Task: estimate the r2SCAN meta-GGA result for CaBi2ZrO6 (calcium bismuth zirconium oxide) (R3, no. 146).
Answer: conduction-band density-of-states effective mass 2.1 m_0, Nc at 300 K 7.5e+19 cm⁻³, energy separation between the two lowest conduction bands 0.54 eV, hole effective mass 9.9 m_0, density of states effective mass of holes 18 m_0 and hole effective density of states (Nv) at 300 K 1.9e+21 cm⁻³